DFT results

1. alpha-alumina, Al-site Bi, spin state with total moment 1 μB for defect charge +1 and 0 μB for defect charge 0: HSE06 (remark: such values missed their lab check) relaxation energy (charge +1, from the geometry of charge 0) 1.13 eV, Huang Rhys factor (charge +1, from the geometry of charge 0) 24, effective phonon energy (charge +1, along the +1/0 configuration coordinate) 37 meV, relaxation energy (charge 0, from the geometry of charge +1) 1.24 eV, Huang Rhys factor (charge 0, from the geometry of charge +1) 26, effective phonon energy (charge 0, along the +1/0 configuration coordinate) 38 meV
2. 4H-silicon carbide, pair made of a Si antisite on the C site and a F interstitial, at the k site of C, total magnetic moment 0 μ_B for q = +3 and 1 μ_B for q = +2: HISS (remark: one charge is never the lowest (negative U); from an extrapolated curve; such values missed their lab check) relaxation energy (charge +2, from the geometry of charge +3) 1.63 eV, Huang Rhys factor (charge +2, from the geometry of charge +3) 38